tetragonal Ge2C (I4_1/amd, No. 141), (110) facet, 3.7 Å thick; r²SCAN; electronic density of states near the Fermi level (within about 0.2 eV): 0.574 states/eV per atom
Hf2Ti2Ni4Si3Ge (Cm); HSE06; ΔHf: -0.83 eV per atom